Calculated properties

crystal & space group & theory & result \\
\hline
CaBi$_{2}$S$_{4}$ & Pnma, orthorhombic & r2SCAN+rVV10 & electron mass (along b) 0.33 m_e; electron mass (along a) 0.81 m_e; electron mass (along c) 3.0 m_e \\
CsBaNpO$_{4}$ & I4mm, tetragonal & r2SCAN meta-GGA & electron mass (in the ab plane) 2.9 m_e \\
NaNpO$_{2}$(CO$_{3}$) & Pmn2$_{1}$, orthorhombic & r2SCAN meta-GGA & electron mass (along a) 35 m_e \\
C$_{12}$H$_{8}$O$_{14}$Sr$_{2}$ & P$\bar{1}$, triclinic & r2SCAN+rVV10 & electron mass (at 3° from [101]) 2.6 m_e; electron mass (at 13° from [1−1−1]) 43 m_e \\
Li4TaN3 & Ibca & r2SCAN meta-GGA & electron mass (along a) 0.54 m_e; electron mass (along c) 1.4 m_e; electron mass (along b) 7.2 m_e \\
RbAgInBr$_{6}$ & C2, monoclinic & r2SCAN+rVV10 & electron mass (along b) 5.3 m_e; electron mass (at 11° from [101]) 6.8 m_e; electron mass (at 11° from [10−1]) 26 m_e \\
CmPoBr & P4/nmm, tetragonal & r2SCAN+rVV10 & electron mass (in the ab plane) 0.29 m_e; electron mass (along c) 0.77 m_e \\
CaTi3(BO3)4 & C2 & r2SCAN+U & electron mass (at 16° from the normal to the ab plane) 42 m_e; electron mass (along b) 44 m_e \\
Sr2CoTcO6 & P-1 & r2SCAN+U & electron mass (at 2° from a) 1.9 m_e; electron mass (at 11° from b) 4.1 m_e; electron mass (at 11° from the normal to the ab plane) 7.6 m_e \\
Ag2InAlO4 & P-3m1 & r2SCAN meta-GGA & electron mass (in the ab plane) 0.47 m_e; electron mass (along c) 0.30 m_e \\
Sr$_{2}$PbMnO$_{6}$ & P2$_{1}$/c, monoclinic & r2SCAN+U & electron mass (along b) 0.71 m_e; electron mass (at 5° from c) 0.78 m_e; electron mass (at 5° from the normal to the bc plane) 0.86 m_e \\
K$_{4}$B$_{10}$O$_{15}$(OH)$_{4}$ & C2/c, monoclinic & r2SCAN meta-GGA & electron mass (at 21° from [10−1]) 0.58 m_e; electron mass (along b) 0.62 m_e; electron mass (at 4° from [101]) 0.71 m_e \\
NbSe$_{2}$Br$_{2}$ & P$\bar{1}$, triclinic & r2SCAN+rVV10 & electron mass (at 13° from a) 0.60 m_e; electron mass (at 13° from the normal to the ac plane) 2.7 m_e; electron mass (at 13° from the normal to the ab plane) 5.2 m_e \\
MnInCl3 & C2/m & r2SCAN+U+rVV10 & electron mass (along b) 0.34 m_e; electron mass (at 3° from a) 14 m_e; electron mass (at 3° from the normal to the ab plane) 39 m_e \\
Cs$_{6}$HCl$_{3}$F$_{2}$ & C2/m, monoclinic & r2SCAN+rVV10 & electron mass (along a) 0.65 m_e; electron mass (along b) 0.65 m_e; electron mass (normal to the ab plane) 0.85 m_e \\
gadolinium orthovanadate & P4/nbm, tetragonal & r2SCAN meta-GGA & electron mass (in the ab plane) 1.7 m_e; electron mass (along c) 1.1 m_e \\